Computed values

Q: What does r²SCAN give for a (100) slab of AuAgPdZr (space group Pmn21, #31)?
A: The surface energy is 1.42 J/m².

Task: estimate the GGA-PBEsol result for a (201) slab of YLa4ON4 (space group C2/m, #12).
Answer: surface energy 0.99 J/m²

Task: estimate the r²SCAN result for the (01-12) surface of Sc4Zr3WN8 (space group R-3m).
Answer: surface energy 1.47 J/m²

Task: estimate the r²SCAN result for a (102) slab of TiAlAcSrO6 (space group P42/mmc, #131).
Answer: surface energy 1.50 J/m²

Q: What does r²SCAN give for a (001) slab of Zr3LaN5 (space group Cmcm, #63)?
A: The surface energy is 1.47 J/m².

Task: estimate the r²SCAN result for a (11-21) slab of AlBe3CuO5 (space group P3m1, #156).
Answer: surface energy 1.89 J/m²

Q: What does GGA-PBEsol give for the (10-10) surface of Li24CuZn7P4 (space group P3m1) (remark: perhaps lowered by a distortion)?
A: The surface energy is 0.81 J/m².

Q: What does r²SCAN give for a (100) slab of Pt3IrSi2 (space group Pmmm, #47)?
A: The surface energy is 2.03 J/m².

Task: estimate the r²SCAN result for a (100) slab of SnAlAgSe4 (space group I-4, #82).
Answer: surface energy 0.55 J/m²

Q: What does r²SCAN give for a (101) slab of Al2NbTi (space group I4/mmm, #139)?
A: The surface energy is 2.25 J/m².

Task: estimate the r²SCAN result for a (114) slab of Re4W2NbTa2 (space group I4/mmm, #139).
Answer: surface energy 3.44 J/m²

Q: What does r²SCAN give for the (010) surface of Sc2NiAs (space group Pmc21) (no spin)?
A: The surface energy is 1.34 J/m².

Task: estimate the r²SCAN result for the (221) surface of Be3InBP4 (space group P-43m).
Answer: surface energy 0.34 J/m²

Q: What does r²SCAN+rVV10 give for the (112) surface of Ba2InBi2F (space group P212121)?
A: The surface energy is 0.59 J/m².

Q: What does r²SCAN give for a (11-1) slab of Mo2ZnO7 (space group P21, #4)?
A: The surface energy is 0.29 J/m².

Q: What does r²SCAN give for the (10-14) surface of SrCu9Al4 (space group R3c)?
A: The surface energy is 1.48 J/m².

Task: estimate the r²SCAN result for a (102) slab of SrBaLi2Sb2 (space group Pmc21, #26).
Answer: surface energy 0.57 J/m²

Task: estimate the r²SCAN result for a (100) slab of VP2O7 (space group Fdd2, #43).
Answer: surface energy 0.77 J/m²

Task: estimate the r²SCAN result for a (11-1) slab of ZrHfO4 (space group P21, #4).
Answer: surface energy 1.22 J/m²

Q: What does r²SCAN+rVV10 give for a (001) slab of Hg2Pd6Ta3 (space group Immm, #71)?
A: The surface energy is 0.97 J/m².

Q: What does r²SCAN give for the (0001) surface of ReOs3Ir3 (space group R3m)?
A: The surface energy is 2.17 J/m².

Q: What does r²SCAN give for the (11-20) surface of InMo(PO4)3 (space group R-3)?
A: The surface energy is 0.90 J/m².

Task: estimate the r²SCAN result for a (001) slab of NbLi8O6 (space group P-1, #2).
Answer: surface energy 0.47 J/m²

Task: estimate the r²SCAN+rVV10 result for a (101) slab of InBa2As2F (space group P42/mcm, #132).
Answer: surface energy 0.70 J/m²

Q: What does r²SCAN+rVV10 give for a (116) slab of BiTiZr (space group I4/mmm, #139)?
A: The surface energy is 1.40 J/m².

Task: estimate the r²SCAN+rVV10 result for a (100) slab of WO8P2 (space group C2/m, #12).
Answer: surface energy 0.15 J/m²

Task: estimate the r²SCAN result for a (011) slab of MoCu3AsSe3 (space group Pma2, #28) (remark: may be polar).
Answer: surface energy 0.64 J/m²

Q: What does r²SCAN+rVV10 give for a (0001) slab of 1T-TiS2 (space group P-3m1, #164)?
A: The surface energy is 0.18 J/m².

Task: estimate the r²SCAN+rVV10 result for a (0001) slab of Y4Te3S3 (space group R3m, #160).
Answer: surface energy 0.14 J/m²

Q: What does r²SCAN give for a (001) slab of SnAg3Ge4P6 (space group I-42m, #121)?
A: The surface energy is 0.82 J/m².

Q: What does r²SCAN give for a (10-10) slab of Zr30BeIn4CBi18 (space group P31m, #157)?
A: The surface energy is 0.95 J/m².

Task: estimate the r²SCAN result for a (110) slab of MnSi2 (space group I4/mmm, #139).
Answer: surface energy 1.34 J/m²